Computed values

CoIn2, (101)-oriented film, approx. thickness 8 Å, Ir instead of the outermost Co
functional: PBEsol
electronic density of states near the Fermi level (within about 0.2 eV): 0.642 states/eV per atom
spin polarisation in the vicinity of the Fermi level: -5.88 %
maximum site-projected spin moment: 0.473 μ_B

CaNiSi2, (11-20)-oriented film, approximately 8 Å thick, indexed in the ordered unit cell, with La on the outermost Ca sites
functional: HSE06
electronic density of states near the Fermi level (within about 0.2 eV): 0.314 states/eV per atom